Simulation summary

At the PET-MAD-S 1.6 (machine-learned potential) level, ScPdGaAl4 in #123 shows a lowest optical phonon at the zone centre (negative if imaginary) of 126.8 cm⁻¹. According to DFT-r2SCAN, Sr2MnPbTe4 in P2/m (on the lattice of Sr2CaPbTe4) has a largest spin moment on one atom of 4.739 μB. At the r2SCAN+rVV10 level, CaZnO2 in #63 shows a volume of 12.2 Å³/atom. According to DFT-HSE06, Na2GeMoN4 in #82 (-1.6% strain applied along the [001] axis) has a calculated smallest direct gap of 3.103 eV. At the PET-OMat-S (machine-learned potential) level, MgHfCu2 in #123 (remark: without LO-TO splitting) shows a highest zone-center phonon of 244 cm-1. According to DFT-r2SCAN, ordered Sn0.25Si0.75 in #115 (0.5 GPa) has a change in volume of -0.626 %. According to DFT-r2SCAN, W2Nb3C5 in P-6m2 (on the lattice of W2Mo3C5) has a resistivity from phonons at 300 K (in the basal plane) of 23.67 μΩ cm, a resistivity from phonons at 300 K (along c) of 88.28 μΩ cm, an electron-phonon coupling constant λ of 0.699 and an electrons' mean free path at 300 K of 3.622 nm. According to rMS-RPBEl, TiSe2 in #60 ((001) plane strained biaxially by -2.4%) (remark: doubtful) has a density of states within about 0.4 eV of the Fermi level of 0.386 states/eV per atom. At the DFT-PBEsol level, RbAgS in #187 shows an elastic constant C33 of 44.47 GPa, an elastic constant C44 of 14.34 GPa, a Poisson's ratio (Hill average) of 0.276, a longitudinal speed of sound in a polycrystal of 3.634 km/s, a transverse speed of sound in a polycrystal of 2.021 km/s and an elastic Debye temperature of 225.6 K. According to HISS, Mg3Te2S in #9 (1 GPa) has a calculated band gap of 3.66 eV. At the DFT-r2SCAN level, ordered K0.5Li0.5CuBr2 in #23 (-0.5% strain applied along the [010] axis) shows a lowest optical phonon at the zone centre (negative if imaginary) of 36.44 cm⁻¹. At the MS1 level, hexagonal TaB2 shows a formation energy of -0.57 eV/atom. Measurements on it find a formation enthalpy of -209.2 kJ/mol, or -0.7227 eV/atom (hexagonal, 298 K).